Relaxed structures from a DFT study of Mg on Si's site at the threading edge (a-type) dislocation in SiC (P63mc)

They can include metastable forms and reference structures, such as a clean host or a free molecule. Learned potentials proposed many of the starting structures, and made any amorphous part.

The defect in the perfect supercell (C240MgSi239, charge -2), relaxed in r2SCAN:
480
Lattice="15.3883 -15.992 0 15.3883 15.992 0 0 0 10.0766" pbc="T T T"
Si 16.927 -13.352 0.02
Si 0.022 0.012 0.02
Si 3.056 0.012 0.02
C 13.851 -13.328 1.887
C 16.927 -13.303 1.918
C 12.311 -10.661 1.888
C 15.385 -10.653 1.883
C 18.47 -10.653 1.882
C 7.696 -7.999 1.887
C 10.773 -7.996 1.887
C 13.848 -7.991 1.887
C 16.927 -7.992 1.885
C 20.006 -7.991 1.887
C 6.159 -5.335 1.887
C 9.235 -5.332 1.887
C 12.311 -5.329 1.887
C 15.388 -5.328 1.886
C 18.466 -5.328 1.886
C 21.544 -5.329 1.887
C 24.62 -5.332 1.887
C 4.622 -2.674 1.883
C 7.697 -2.668 1.886
C 10.774 -2.665 1.886
C 13.85 -2.664 1.886
C 16.927 -2.664 1.886
C 20.004 -2.664 1.886
C 23.081 -2.665 1.886
C 26.157 -2.668 1.886
C 3.099 -0.013 1.918
C 6.164 -0.002 1.883
C 9.238 -0.001 1.887
C 12.313 0 1.887
C 15.389 0.001 1.887
C 18.465 0.001 1.887
C 21.541 0 1.887
C 24.616 -0.001 1.887
C 27.69 -0.002 1.883
C 30.756 -0.013 1.918
C 4.615 2.664 1.887
C 7.695 2.664 1.888
C 10.773 2.665 1.887
C 13.85 2.665 1.887
C 16.927 2.665 1.887
C 20.004 2.665 1.887
C 23.082 2.665 1.887
C 26.16 2.664 1.888
C 6.155 5.331 1.888
C 9.232 5.329 1.888
C 12.31 5.33 1.888
C 15.388 5.33 1.888
C 18.466 5.33 1.888
C 21.544 5.33 1.888
C 24.622 5.329 1.888
C 7.694 7.996 1.887
C 10.77 7.993 1.887
C 13.849 7.994 1.888
C 16.927 7.995 1.888
C 20.006 7.994 1.888
C 12.307 10.656 1.887
C 15.388 10.66 1.888
C 18.467 10.66 1.888
C 13.844 13.318 1.883
C 16.927 13.327 1.887
Si 15.395 -14.22 2.535
Si 13.856 -11.556 2.519
Si 16.927 -11.54 2.525
Si 9.235 -8.887 2.518
Si 12.313 -8.888 2.518
Si 15.388 -8.887 2.517
Si 18.466 -8.887 2.517
Si 21.541 -8.888 2.518
Si 7.695 -6.22 2.518
Si 10.772 -6.22 2.518
Si 13.849 -6.22 2.517
Si 16.927 -6.221 2.517
Si 20.005 -6.22 2.517
Si 23.082 -6.22 2.518
Si 6.154 -3.554 2.518
Si 9.232 -3.554 2.517
Si 12.31 -3.553 2.517
Si 15.388 -3.554 2.517
Si 18.466 -3.554 2.517
Si 21.545 -3.554 2.517
Si 24.623 -3.554 2.517
Si 1.539 -0.882 2.535
Si 4.625 -0.894 2.525
Si 7.693 -0.888 2.518
Si 10.771 -0.888 2.518
Si 13.849 -0.888 2.518
Si 16.927 -0.888 2.517
Si 20.005 -0.888 2.518
Si 23.083 -0.888 2.518
Si 26.162 -0.888 2.518
Si 29.229 -0.895 2.525
Si 3.071 1.772 2.535
Si 6.147 1.773 2.519
Si 9.229 1.776 2.518
Si 12.309 1.777 2.518
Si 15.388 1.778 2.518
Si 18.466 1.778 2.518
Si 21.546 1.777 2.518
Si 24.626 1.776 2.518
Si 27.707 1.773 2.52
Si 4.61 4.436 2.519
Si 7.689 4.439 2.519
Si 10.769 4.441 2.518
Si 13.849 4.443 2.518
Si 16.927 4.444 2.518
Si 20.006 4.443 2.518
Si 23.085 4.441 2.518
Si 26.165 4.439 2.519
Si 9.231 7.105 2.518
Si 12.31 7.108 2.518
Si 15.388 7.11 2.518
Si 18.466 7.11 2.518
Si 21.544 7.108 2.518
Si 10.771 9.772 2.518
Si 13.85 9.776 2.519
Si 16.927 9.778 2.519
Si 20.004 9.776 2.519
Si 12.312 12.438 2.518
Si 15.39 12.446 2.52
Si 18.465 12.446 2.52
C 15.388 -14.216 4.424
C 13.851 -11.548 4.414
C 16.927 -11.519 4.396
C 9.235 -8.887 4.413
C 12.311 -8.883 4.413
C 15.386 -8.874 4.411
C 18.468 -8.873 4.411
C 21.543 -8.884 4.413
C 7.699 -6.224 4.412
C 10.774 -6.22 4.412
C 13.849 -6.214 4.412
C 16.927 -6.213 4.411
C 20.005 -6.214 4.412
C 23.08 -6.22 4.412
C 6.164 -3.563 4.411
C 9.238 -3.557 4.412
C 12.313 -3.552 4.412
C 15.389 -3.551 4.412
C 18.465 -3.551 4.412
C 21.542 -3.552 4.412
C 24.616 -3.557 4.412
C 1.539 -0.89 4.424
C 4.644 -0.905 4.397
C 7.706 -0.892 4.411
C 10.778 -0.889 4.412
C 13.852 -0.887 4.412
C 16.927 -0.887 4.412
C 20.002 -0.887 4.412
C 23.077 -0.889 4.412
C 26.149 -0.892 4.411
C 29.211 -0.905 4.397
C 3.078 1.776 4.424
C 6.157 1.774 4.414
C 9.235 1.776 4.413
C 12.312 1.777 4.413
C 15.389 1.778 4.413
C 18.466 1.778 4.413
C 21.542 1.777 4.413
C 24.619 1.776 4.413
C 27.698 1.774 4.415
C 4.615 4.444 4.414
C 7.693 4.441 4.413
C 10.772 4.441 4.413
C 13.85 4.442 4.413
C 16.927 4.442 4.413
C 20.005 4.442 4.413
C 23.083 4.441 4.413
C 26.161 4.441 4.413
C 9.231 7.105 4.413
C 12.31 7.106 4.413
C 15.388 7.107 4.413
C 18.466 7.107 4.413
C 21.545 7.106 4.413
C 10.767 9.768 4.412
C 13.848 9.77 4.413
C 16.927 9.772 4.414
C 20.007 9.77 4.414
C 12.302 12.429 4.411
C 15.386 12.437 4.415
C 18.469 12.437 4.415
Si 13.861 -13.334 5.048
Si 12.318 -10.666 5.038
Si 15.393 -10.657 5.043
Si 18.462 -10.657 5.043
Si 7.698 -7.998 5.037
Si 10.775 -7.998 5.037
Si 13.851 -7.994 5.037
Si 16.927 -7.995 5.036
Si 20.004 -7.994 5.037
Si 6.159 -5.333 5.037
Si 9.235 -5.332 5.036
Si 12.311 -5.33 5.036
Si 15.389 -5.33 5.035
Si 18.466 -5.33 5.035
Si 21.543 -5.33 5.036
Si 24.619 -5.332 5.036
Si 4.623 -2.665 5.043
Si 7.696 -2.667 5.036
Si 10.773 -2.665 5.036
Si 13.85 -2.665 5.036
Si 16.927 -2.665 5.036
Si 20.005 -2.665 5.036
Si 23.082 -2.665 5.036
Si 26.159 -2.667 5.036
Si 6.157 -0.007 5.043
Si 9.235 -0.002 5.037
Si 12.312 0 5.036
Si 15.389 0.001 5.036
Si 18.466 0.001 5.036
Si 21.543 0 5.036
Si 24.62 -0.002 5.037
Si 27.697 -0.007 5.043
Si 4.605 2.658 5.048
Si 7.687 2.661 5.039
Si 10.769 2.664 5.037
Si 13.848 2.666 5.037
Si 16.927 2.666 5.037
Si 20.006 2.666 5.037
Si 23.086 2.664 5.037
Si 26.168 2.661 5.039
Si 6.148 5.326 5.038
Si 9.228 5.327 5.037
Si 12.308 5.33 5.037
Si 15.388 5.332 5.037
Si 18.467 5.332 5.037
Si 21.546 5.331 5.037
Si 24.627 5.327 5.037
Si 7.691 7.994 5.037
Si 10.768 7.994 5.037
Si 13.848 7.998 5.037
Si 16.927 8 5.037
Si 20.006 7.998 5.037
Si 12.307 10.659 5.037
Si 15.388 10.668 5.039
Si 18.466 10.668 5.039
Si 13.843 13.327 5.043
Si 16.927 13.338 5.048
Si 16.927 -13.304 5.062
Si 3.098 -0.013 5.062
Si 30.756 -0.013 5.062
C 13.849 -13.327 6.93
C 16.927 -13.145 6.871
C 12.307 -10.659 6.926
C 15.367 -10.625 6.929
C 18.487 -10.625 6.929
C 7.697 -8.002 6.926
C 10.771 -7.996 6.926
C 13.842 -7.981 6.925
C 16.927 -7.985 6.924
C 20.013 -7.981 6.925
C 6.165 -5.347 6.926
C 9.236 -5.333 6.925
C 12.309 -5.325 6.925
C 15.388 -5.325 6.925
C 18.466 -5.325 6.925
C 21.545 -5.325 6.925
C 24.618 -5.333 6.925
C 4.637 -2.703 6.929
C 7.703 -2.671 6.924
C 10.776 -2.665 6.925
C 13.851 -2.663 6.925
C 16.927 -2.663 6.925
C 20.003 -2.663 6.925
C 23.079 -2.665 6.925
C 26.151 -2.671 6.925
C 3.235 -0.092 6.871
C 30.619 -0.092 6.871
C 6.197 -0.001 6.929
C 9.251 0 6.926
C 12.318 0.001 6.925
C 15.39 0.001 6.925
C 18.464 0.001 6.925
C 21.537 0.001 6.925
C 24.604 0 6.926
C 27.657 -0.001 6.929
C 4.617 2.665 6.93
C 7.699 2.666 6.927
C 10.775 2.665 6.926
C 13.851 2.665 6.926
C 16.927 2.665 6.926
C 20.003 2.665 6.926
C 23.08 2.665 6.926
C 26.156 2.666 6.927
C 6.159 5.333 6.926
C 9.234 5.329 6.926
C 12.311 5.329 6.926
C 15.389 5.329 6.926
C 18.466 5.329 6.926
C 21.543 5.329 6.926
C 24.62 5.329 6.926
C 7.695 7.996 6.926
C 10.769 7.99 6.926
C 13.849 7.992 6.926
C 16.927 7.992 6.926
C 20.006 7.992 6.926
C 12.302 10.645 6.926
C 15.388 10.655 6.927
C 18.467 10.655 6.927
C 13.829 13.289 6.929
C 16.927 13.324 6.93
Si 15.411 -12.426 7.545
Si 18.443 -12.426 7.545
Si 3.1 -1.764 7.545
Si 4.615 0.862 7.545
Si 29.239 0.862 7.545
Si 15.367 14.227 7.545
Si 12.322 -12.445 7.556
Si 10.775 -9.776 7.556
Si 13.846 -9.762 7.556
Si 16.927 -9.772 7.552
Si 20.009 -9.762 7.556
Si 9.235 -7.11 7.556
Si 12.309 -7.103 7.556
Si 15.387 -7.106 7.555
Si 18.467 -7.106 7.555
Si 21.546 -7.103 7.556
Si 4.625 -4.453 7.556
Si 7.695 -4.444 7.555
Si 10.771 -4.441 7.556
Si 13.849 -4.441 7.555
Si 16.927 -4.442 7.555
Si 20.005 -4.441 7.555
Si 23.083 -4.441 7.556
Si 26.159 -4.445 7.555
Si 6.156 -1.778 7.552
Si 9.234 -1.776 7.555
Si 12.311 -1.776 7.556
Si 15.389 -1.776 7.556
Si 18.466 -1.776 7.556
Si 21.543 -1.776 7.556
Si 24.62 -1.776 7.555
Si 27.698 -1.778 7.552
Mg 1.539 0.888 7.563
Si 7.705 0.886 7.556
Si 10.777 0.888 7.556
Si 13.851 0.889 7.556
Si 16.927 0.889 7.556
Si 20.003 0.889 7.556
Si 23.078 0.888 7.556
Si 26.149 0.886 7.556
Si 6.144 3.547 7.556
Si 9.229 3.552 7.556
Si 12.309 3.554 7.556
Si 15.388 3.554 7.556
Si 18.466 3.554 7.556
Si 21.545 3.553 7.556
Si 24.626 3.552 7.556
Si 7.691 6.216 7.556
Si 10.769 6.216 7.556
Si 13.849 6.219 7.556
Si 16.927 6.22 7.557
Si 20.006 6.219 7.557
Si 23.086 6.216 7.556
Si 9.232 8.882 7.556
Si 12.307 8.879 7.556
Si 15.389 8.887 7.557
Si 18.466 8.887 7.557
Si 21.548 8.879 7.556
Si 13.841 11.539 7.556
Si 16.927 11.561 7.557
C 16.927 -9.769 9.45
C 6.158 -1.779 9.45
C 27.696 -1.779 9.45
C 12.309 -12.438 9.452
C 15.39 -12.435 9.452
C 18.464 -12.435 9.452
C 10.77 -9.773 9.452
C 13.845 -9.767 9.451
C 20.009 -9.767 9.451
C 9.233 -7.108 9.451
C 12.309 -7.104 9.451
C 15.387 -7.105 9.45
C 18.467 -7.105 9.45
C 21.546 -7.104 9.451
C 4.619 -4.45 9.451
C 7.695 -4.444 9.451
C 10.772 -4.441 9.451
C 13.849 -4.441 9.45
C 16.927 -4.44 9.45
C 20.005 -4.441 9.45
C 23.083 -4.441 9.451
C 26.159 -4.444 9.451
C 3.082 -1.778 9.453
C 9.235 -1.777 9.45
C 12.312 -1.776 9.451
C 15.389 -1.776 9.451
C 18.466 -1.776 9.451
C 21.543 -1.776 9.451
C 24.619 -1.777 9.45
C 4.619 0.885 9.453
C 7.701 0.889 9.451
C 10.776 0.889 9.451
C 13.851 0.889 9.451
C 16.927 0.889 9.451
C 20.003 0.889 9.451
C 23.078 0.889 9.451
C 26.153 0.889 9.451
C 29.236 0.885 9.453
C 6.157 3.554 9.452
C 9.235 3.553 9.452
C 12.312 3.553 9.451
C 15.389 3.553 9.451
C 18.466 3.553 9.451
C 21.543 3.553 9.451
C 24.62 3.553 9.452
C 7.696 6.219 9.452
C 10.772 6.217 9.452
C 13.85 6.217 9.452
C 16.927 6.217 9.452
C 20.005 6.217 9.452
C 23.082 6.217 9.452
C 9.233 8.884 9.451
C 12.309 8.88 9.452
C 15.388 8.881 9.452
C 18.466 8.881 9.452
C 21.545 8.88 9.452
C 13.847 11.542 9.451
C 16.927 11.547 9.453
C 15.385 14.214 9.453
C 1.539 0.888 9.642
Si 13.861 -13.334 10.069
Si 12.314 -10.665 10.074
Si 15.389 -10.67 10.071
Si 18.465 -10.67 10.071
Si 7.694 -7.998 10.075
Si 10.772 -7.998 10.075
Si 13.849 -7.998 10.074
Si 16.927 -8.001 10.073
Si 20.006 -7.998 10.074
Si 6.153 -5.331 10.075
Si 9.231 -5.331 10.074
Si 12.309 -5.331 10.074
Si 15.388 -5.333 10.074
Si 18.466 -5.333 10.074
Si 21.545 -5.331 10.074
Si 24.623 -5.331 10.074
Si 4.609 -2.661 10.071
Si 7.689 -2.663 10.073
Si 10.769 -2.664 10.074
Si 13.849 -2.665 10.074
Si 16.927 -2.666 10.074
Si 20.006 -2.666 10.074
Si 23.085 -2.664 10.074
Si 26.165 -2.663 10.073
Si 6.147 0.003 10.071
Si 9.23 0.001 10.075
Si 12.31 0.001 10.075
Si 15.388 0 10.074
Si 18.466 0 10.074
Si 21.544 0 10.075
Si 24.624 0.001 10.075
Si 27.707 0.003 10.071
Si 4.605 2.658 10.069
Si 7.689 2.664 10.075
Si 10.77 2.665 10.075
Si 13.849 2.666 10.075
Si 16.927 2.666 10.075
Si 20.006 2.666 10.075
Si 23.085 2.665 10.075
Si 26.166 2.664 10.075
Si 6.152 5.327 10.074
Si 9.231 5.329 10.075
Si 12.31 5.33 10.075
Si 15.388 5.331 10.075
Si 18.466 5.331 10.075
Si 21.545 5.33 10.075
Si 24.624 5.329 10.075
Si 7.694 7.994 10.075
Si 10.772 7.994 10.075
Si 13.85 7.997 10.075
Si 16.927 7.998 10.075
Si 20.004 7.997 10.075
Si 12.313 10.661 10.075
Si 15.39 10.665 10.075
Si 18.465 10.665 10.075
Si 13.857 13.331 10.071
Si 16.927 13.339 10.069

The defect in the perfect supercell (C240MgSi239, charge +2, net moment 2 μB), relaxed in r2SCAN:
480
Lattice="15.3883 -15.992 0 15.3883 15.992 0 0 0 10.0766" pbc="T T T"
Si 13.838 -13.285 0.009
Si 16.937 -13.286 0.009
Si 12.305 -10.638 0.003
Si 15.387 -10.645 -0.001
Si 18.47 -10.638 0.003
Si 7.694 -7.996 -0.001
Si 10.77 -7.988 0
Si 13.848 -7.986 0
Si 16.926 -7.986 0
Si 20.005 -7.988 0
Si 6.16 -5.335 -0.001
Si 9.234 -5.329 0
Si 12.31 -5.326 0
Si 15.387 -5.325 0
Si 18.465 -5.326 -0.001
Si 21.541 -5.329 -0.001
Si 24.614 -5.335 -0.001
Si 4.628 -2.673 -0.001
Si 7.699 -2.668 0
Si 10.773 -2.664 0
Si 13.849 -2.663 0
Si 16.926 -2.663 -0.001
Si 20.002 -2.664 -0.001
Si 23.075 -2.668 -0.001
Si 3.116 -0.01 0.009
Si 6.176 -0.007 0.003
Si 9.239 -0.001 0
Si 12.312 0.001 0
Si 15.387 0.001 -0.001
Si 18.463 0.001 -0.001
Si 21.536 -0.001 0
Si 24.599 -0.007 0.002
Si 27.658 -0.01 0.009
Si 4.624 2.671 0
Si 7.698 2.666 0
Si 10.773 2.665 -0.001
Si 13.849 2.665 -0.001
Si 16.926 2.665 -0.001
Si 20.002 2.665 -0.001
Si 23.077 2.666 -0.001
Si 26.15 2.671 0
Si 6.157 5.335 0
Si 9.232 5.329 -0.001
Si 12.309 5.328 -0.001
Si 18.465 5.328 -0.001
Si 21.543 5.329 -0.001
Si 24.618 5.335 0
Si 7.692 7.996 -0.001
Si 10.766 7.99 0
Si 13.847 7.989 -0.001
Si 16.928 7.989 -0.001
Si 20.009 7.99 0
Si 12.293 10.644 0.002
Si 15.387 10.649 0
Si 18.482 10.644 0.002
Si 13.82 13.295 0.009
Si 16.955 13.295 0.009
C 13.846 -13.318 1.893
C 16.929 -13.318 1.893
C 12.308 -10.654 1.888
C 15.387 -10.655 1.887
C 18.467 -10.654 1.888
C 7.694 -7.997 1.887
C 10.771 -7.993 1.887
C 13.848 -7.992 1.887
C 16.926 -7.991 1.887
C 20.004 -7.993 1.887
C 6.157 -5.334 1.887
C 9.233 -5.331 1.887
C 12.31 -5.329 1.887
C 15.387 -5.328 1.887
C 18.465 -5.329 1.887
C 21.541 -5.331 1.887
C 24.617 -5.334 1.887
C 4.62 -2.67 1.887
C 7.696 -2.667 1.887
C 10.772 -2.665 1.887
C 13.849 -2.664 1.887
C 16.926 -2.664 1.887
C 20.003 -2.665 1.887
C 23.079 -2.667 1.887
C 26.154 -2.67 1.886
C 3.085 -0.003 1.893
C 6.16 -0.002 1.888
C 9.234 -0.001 1.887
C 12.31 0 1.887
C 15.387 0 1.887
C 18.464 0 1.887
C 21.54 -0.001 1.887
C 24.614 -0.002 1.888
C 27.69 -0.003 1.893
C 4.617 2.666 1.887
C 7.694 2.664 1.887
C 10.771 2.664 1.887
C 13.848 2.664 1.887
C 16.926 2.664 1.887
C 20.004 2.664 1.887
C 23.081 2.664 1.887
C 26.158 2.666 1.887
C 6.154 5.331 1.887
C 9.231 5.328 1.887
C 12.309 5.328 1.887
C 15.387 5.328 1.887
C 18.466 5.328 1.887
C 21.544 5.328 1.887
C 24.62 5.331 1.887
C 7.692 7.995 1.887
C 10.769 7.992 1.887
C 13.848 7.992 1.887
C 16.927 7.992 1.887
C 20.006 7.992 1.887
C 12.305 10.654 1.888
C 15.387 10.656 1.887
C 18.47 10.654 1.888
C 13.843 13.318 1.893
C 16.932 13.318 1.893
C -0.001 -0.001 2.095
Si 15.387 -14.187 2.534
Si 13.846 -11.534 2.521
Si 16.928 -11.535 2.521
Si 9.232 -8.883 2.519
Si 12.309 -8.876 2.52
Si 15.387 -8.875 2.519
Si 18.466 -8.876 2.52
Si 21.542 -8.883 2.519
Si 7.696 -6.221 2.519
Si 10.772 -6.216 2.52
Si 13.849 -6.214 2.519
Si 16.926 -6.214 2.519
Si 20.003 -6.216 2.519
Si 23.078 -6.22 2.519
Si 6.161 -3.558 2.519
Si 9.235 -3.554 2.52
Si 12.311 -3.551 2.52
Si 15.387 -3.55 2.519
Si 18.464 -3.551 2.519
Si 21.54 -3.554 2.519
Si 24.614 -3.558 2.519
Si 1.562 -0.904 2.535
Si 4.629 -0.894 2.521
Si 7.7 -0.891 2.52
Si 10.773 -0.888 2.52
Si 13.849 -0.887 2.519
Si 16.925 -0.887 2.519
Si 20.001 -0.888 2.519
Si 23.075 -0.891 2.52
Si 26.146 -0.894 2.52
Si 29.213 -0.904 2.534
Si 3.082 1.78 2.52
Si 6.158 1.777 2.519
Si 9.234 1.777 2.519
Si 12.31 1.777 2.519
Si 15.387 1.777 2.519
Si 18.464 1.777 2.519
Si 21.541 1.777 2.519
Si 24.616 1.777 2.519
Si 27.692 1.78 2.519
Si 4.617 4.446 2.519
Si 7.693 4.442 2.519
Si 10.771 4.441 2.519
Si 13.848 4.441 2.519
Si 16.926 4.441 2.519
Si 20.004 4.441 2.519
Si 23.081 4.442 2.519
Si 26.157 4.446 2.519
Si 9.23 7.105 2.519
Si 12.308 7.104 2.519
Si 15.387 7.104 2.519
Si 18.466 7.104 2.519
Si 21.545 7.105 2.519
Si 10.765 9.767 2.52
Si 13.846 9.767 2.519
Si 16.928 9.767 2.519
Si 20.009 9.767 2.52
Si 12.299 12.427 2.52
Si 15.387 12.429 2.52
Si 18.476 12.427 2.521
C 15.387 -14.206 4.436
C 13.848 -11.541 4.411
C 16.927 -11.541 4.411
C 9.233 -8.885 4.413
C 12.31 -8.88 4.413
C 15.387 -8.88 4.413
C 18.465 -8.88 4.413
C 21.541 -8.885 4.413
C 7.696 -6.221 4.413
C 10.772 -6.218 4.413
C 13.849 -6.216 4.413
C 16.926 -6.216 4.413
C 20.003 -6.218 4.413
C 23.079 -6.221 4.413
C 6.158 -3.558 4.413
C 9.234 -3.555 4.413
C 12.31 -3.553 4.413
C 15.387 -3.552 4.413
C 18.464 -3.553 4.413
C 21.541 -3.555 4.413
C 24.616 -3.557 4.412
C 1.547 -0.896 4.436
C 4.623 -0.893 4.411
C 7.697 -0.891 4.413
C 10.772 -0.889 4.413
C 13.849 -0.888 4.413
C 16.926 -0.888 4.413
C 20.002 -0.889 4.412
C 23.078 -0.891 4.413
C 26.151 -0.894 4.411
C 29.228 -0.896 4.436
C 3.078 1.776 4.413
C 6.155 1.775 4.413
C 9.232 1.776 4.413
C 12.31 1.776 4.413
C 15.387 1.776 4.412
C 18.465 1.776 4.412
C 21.543 1.776 4.412
C 24.62 1.775 4.412
C 27.697 1.776 4.412
C 4.615 4.443 4.413
C 7.692 4.441 4.413
C 10.77 4.44 4.413
C 13.848 4.44 4.412
C 16.927 4.441 4.412
C 20.005 4.44 4.412
C 23.083 4.441 4.412
C 26.16 4.443 4.412
C 9.23 7.105 4.413
C 12.309 7.105 4.413
C 15.387 7.105 4.412
C 18.466 7.105 4.413
C 21.545 7.105 4.413
C 10.767 9.768 4.413
C 13.847 9.769 4.412
C 16.927 9.769 4.412
C 20.008 9.768 4.413
C 12.303 12.43 4.411
C 15.387 12.434 4.413
C 18.472 12.43 4.411
Si 13.841 -13.314 5.032
Si 16.933 -13.314 5.033
Si 12.307 -10.655 5.036
Si 15.387 -10.653 5.037
Si 18.468 -10.655 5.036
Si 7.695 -7.998 5.037
Si 10.771 -7.994 5.037
Si 13.848 -7.992 5.037
Si 16.926 -7.992 5.037
Si 20.004 -7.994 5.037
Si 6.158 -5.336 5.038
Si 9.234 -5.332 5.037
Si 12.31 -5.329 5.037
Si 15.387 -5.329 5.037
Si 18.464 -5.329 5.037
Si 21.541 -5.332 5.037
Si 24.617 -5.336 5.037
Si 4.622 -2.672 5.037
Si 7.697 -2.668 5.038
Si 10.773 -2.666 5.038
Si 13.849 -2.665 5.037
Si 16.926 -2.665 5.037
Si 20.002 -2.666 5.037
Si 23.077 -2.668 5.037
Si 26.152 -2.672 5.037
Si -0.001 -0.002 5.038
Si 3.092 -0.002 5.033
Si 6.162 -0.002 5.037
Si 9.235 -0.002 5.038
Si 12.311 -0.001 5.038
Si 15.387 -0.001 5.038
Si 18.464 -0.001 5.037
Si 21.539 -0.002 5.037
Si 24.613 -0.002 5.036
Si 27.683 -0.002 5.032
Si 4.62 2.667 5.036
Si 7.695 2.664 5.037
Si 10.771 2.663 5.038
Si 13.849 2.663 5.038
Si 16.926 2.663 5.037
Si 20.003 2.663 5.037
Si 23.08 2.664 5.037
Si 26.155 2.667 5.036
Si 6.155 5.331 5.037
Si 9.231 5.328 5.037
Si 12.309 5.327 5.037
Si 15.387 5.326 5.037
Si 18.466 5.326 5.037
Si 21.543 5.328 5.037
Si 24.62 5.331 5.037
Si 7.692 7.994 5.037
Si 10.768 7.99 5.037
Si 13.848 7.99 5.037
Si 16.927 7.99 5.037
Si 20.006 7.99 5.037
Si 12.305 10.652 5.036
Si 15.387 10.652 5.036
Si 18.469 10.652 5.037
Si 13.841 13.311 5.033
Si 16.934 13.311 5.033
C 13.847 -13.311 6.916
C 16.928 -13.311 6.916
C 12.308 -10.655 6.924
C 15.387 -10.655 6.925
C 18.467 -10.655 6.924
C 7.694 -7.997 6.925
C 10.77 -7.993 6.925
C 13.848 -7.992 6.925
C 16.926 -7.992 6.925
C 20.004 -7.993 6.925
C 6.157 -5.333 6.925
C 9.233 -5.33 6.925
C 12.31 -5.329 6.925
C 15.387 -5.328 6.925
C 18.465 -5.329 6.925
C 21.542 -5.33 6.925
C 24.618 -5.334 6.925
C 4.62 -2.67 6.925
C 7.696 -2.667 6.925
C 10.772 -2.665 6.925
C 13.849 -2.664 6.925
C 16.926 -2.664 6.925
C 20.003 -2.665 6.925
C 23.079 -2.667 6.925
C 26.155 -2.67 6.925
C 3.091 -0.007 6.916
C 6.16 -0.002 6.924
C 9.235 -0.001 6.925
C 12.31 0 6.925
C 15.387 0 6.925
C 18.464 0 6.925
C 21.54 -0.001 6.925
C 24.615 -0.002 6.924
C 27.684 -0.007 6.916
C 4.617 2.666 6.926
C 7.694 2.665 6.925
C 10.771 2.664 6.925
C 13.849 2.664 6.925
C 16.926 2.664 6.925
C 20.004 2.664 6.925
C 23.081 2.665 6.925
C 26.158 2.666 6.926
C 6.155 5.331 6.925
C 9.231 5.329 6.925
C 12.309 5.328 6.925
C 15.387 5.328 6.925
C 18.465 5.328 6.925
C 21.544 5.329 6.925
C 24.62 5.331 6.925
C 7.692 7.995 6.925
C 10.769 7.992 6.925
C 13.848 7.992 6.925
C 16.927 7.992 6.925
C 20.006 7.992 6.925
C 12.306 10.654 6.924
C 15.387 10.656 6.926
C 18.469 10.654 6.924
C 13.836 13.315 6.916
C 16.938 13.315 6.916
C -0.001 -0.001 6.958
Si 1.569 0.906 7.534
Si 29.206 0.906 7.533
Si 15.387 14.177 7.535
Si 12.302 -12.429 7.554
Si 15.387 -12.429 7.551
Si 18.472 -12.429 7.554
Si 10.768 -9.768 7.556
Si 13.847 -9.766 7.556
Si 16.928 -9.766 7.556
Si 20.007 -9.768 7.556
Si 9.232 -7.107 7.557
Si 12.309 -7.105 7.557
Si 15.387 -7.104 7.557
Si 18.465 -7.105 7.557
Si 21.543 -7.107 7.557
Si 4.62 -4.449 7.556
Si 7.695 -4.445 7.557
Si 10.772 -4.442 7.557
Si 13.849 -4.441 7.557
Si 16.926 -4.441 7.557
Si 20.003 -4.442 7.557
Si 23.079 -4.445 7.557
Si 26.155 -4.449 7.556
Si 3.084 -1.783 7.552
Si 6.16 -1.78 7.556
Si 9.235 -1.778 7.557
Si 12.31 -1.778 7.557
Si 15.387 -1.777 7.557
Si 18.464 -1.778 7.557
Si 21.54 -1.778 7.557
Si 24.614 -1.78 7.556
Si 27.69 -1.783 7.551
Si 4.627 0.889 7.555
Si 7.699 0.888 7.556
Si 10.773 0.887 7.557
Si 13.849 0.887 7.557
Si 16.926 0.887 7.557
Si 20.002 0.887 7.557
Si 23.076 0.888 7.556
Si 26.147 0.889 7.554
Si 6.158 3.555 7.556
Si 9.233 3.552 7.557
Si 12.31 3.551 7.557
Si 15.387 3.55 7.557
Si 18.465 3.551 7.557
Si 21.541 3.552 7.557
Si 24.617 3.555 7.556
Si 7.694 6.218 7.557
Si 10.77 6.214 7.557
Si 13.848 6.214 7.557
Si 16.927 6.214 7.557
Si 20.005 6.214 7.557
Si 23.081 6.218 7.557
Si 9.23 8.881 7.557
Si 12.307 8.876 7.556
Si 15.387 8.876 7.556
Si 18.468 8.876 7.556
Si 21.544 8.88 7.557
Si 13.844 11.535 7.554
Si 16.931 11.535 7.555
C 12.292 -12.412 9.449
C 15.388 -12.428 9.449
C 18.483 -12.412 9.45
C 10.766 -9.765 9.45
C 20.009 -9.765 9.45
C 3.084 -1.782 9.449
C 27.691 -1.782 9.449
C 4.646 0.891 9.45
C 23.073 0.889 9.45
C 26.129 0.891 9.449
C 1.739 1.005 9.383
C 29.035 1.006 9.382
C 12.306 8.874 9.45
C 18.469 8.874 9.45
C 13.836 11.519 9.45
C 16.939 11.519 9.45
C 15.387 13.982 9.383
C 13.848 -9.764 9.451
C 16.927 -9.764 9.451
C 9.231 -7.106 9.451
C 12.309 -7.104 9.451
C 15.387 -7.102 9.451
C 18.466 -7.104 9.451
C 21.544 -7.106 9.451
C 4.621 -4.448 9.451
C 7.695 -4.444 9.451
C 10.771 -4.441 9.451
C 13.849 -4.44 9.451
C 16.926 -4.44 9.451
C 20.003 -4.441 9.451
C 23.079 -4.444 9.451
C 26.154 -4.448 9.451
C 6.16 -1.78 9.451
C 9.234 -1.777 9.451
C 12.31 -1.776 9.451
C 15.387 -1.776 9.451
C 18.464 -1.776 9.451
C 21.54 -1.777 9.451
C 24.614 -1.78 9.45
C 7.702 0.889 9.45
C 10.774 0.888 9.451
C 13.849 0.888 9.451
C 16.926 0.888 9.451
C 20.001 0.888 9.45
C 6.159 3.556 9.451
C 9.233 3.553 9.451
C 12.31 3.552 9.451
C 15.387 3.552 9.451
C 18.465 3.552 9.451
C 21.541 3.553 9.45
C 24.616 3.556 9.45
C 7.694 6.219 9.451
C 10.77 6.215 9.451
C 13.848 6.215 9.451
C 16.927 6.215 9.451
C 20.005 6.215 9.451
C 23.081 6.219 9.451
C 9.231 8.882 9.451
C 15.387 8.876 9.451
C 21.544 8.882 9.451
Mg -0.001 -0.001 10.024
Si 26.147 -2.673 10.075
Si 15.387 5.328 10.075
